At the LDA level, AlGa2As3 (No. 156) (-2.4% biaxial strain in the (10-10) plane) (remark: without LO-TO splitting) shows a highest phonon wavenumber at q = 0 (without LO–TO splitting) of 389 1/cm. According to rVV10, Al2B2N3As (P-6m2) (remark: without LO-TO splitting) has a highest phonon wavenumber at q = 0 (without LO–TO splitting) of 892 1/cm.